With DFT-LDA, we obtain for Co3Fe5Pt2 (space group P4/mmm) (-2% biaxial strain in the (001) plane) a magnetic moment of 1.86 μB per atom.
Calculations on CoSi (cobalt monosilicide) (space group P4/mmm) with LDA (VWN) yield a magnetic moment of 0.14 μB per atom.
With DFT (PBE), we obtain for Ag2Co2MgMn (space group P2_1/m) a magnetic moment of 0.89 μB per atom.
Calculations on Ca2CoO6Ta (space group P2_1/m) with r2SCAN meta-GGA yield a magnetic moment of 0.00 μB per atom.
With DFT (PBEsol), we obtain for CrN2Zr (space group P4/mmm) a magnetic moment of 0.71 μB per atom.
With optB86b-vdW, we obtain for CoFe3B2 (space group Fmm2) a magnetic moment of 1.04 μB per atom.
With WC, we obtain for FeMnNiPt (space group Pmmm) a magnetic moment of 1.76 μB per atom.
With DFT-LDA, we obtain for L10 NiPt (space group P4/mmm) (remark: doubtful) a magnetic moment of 0.17 μB per atom. Experiment gives NiPt (disordered, Fm-3m) a saturation moment per atom of 0.25 μB (disordered, vibrating sample magnetometer).
Calculations on Co2Cu (space group P-3m1) with r²SCAN+rVV10 yield a magnetic moment of 1.19 μB per atom.
Calculations on RbNi2F5 (space group Imma) with r2SCAN meta-GGA yield a magnetic moment of 0.50 μB per atom.
With DFT (PBEsol), we obtain for CoTe2Zn (space group R3m) (-1.5% uniaxial strain along [1-100]) a magnetic moment of 0.37 μB per atom.
With DFT (PBEsol), we obtain for Fe (iron) (space group I4/mmm) a magnetic moment of 0.00 μB per atom. In the lab, Fe (bct, I4/mmm) shows a saturation moment per atom of 2.2 μB (40 K, 0.8 nm film on MgO(001), Au capped, polarised neutron reflection).
With PBE+U, we obtain for Cr2MoO6 (space group Aea2) a magnetic moment of 0.67 μB per atom.
With DFT-LDA, we obtain for Co3Fe2Ni (space group P3m1) a magnetic moment of 1.74 μB per atom.
Calculations on C2SiV (space group P3m1) with DFT (PBEsol) yield a magnetic moment of 0.06 μB per atom.
With r2SCAN meta-GGA, we obtain for CoNaO8W2 (space group P2/c) a magnetic moment of 0.33 μB per atom.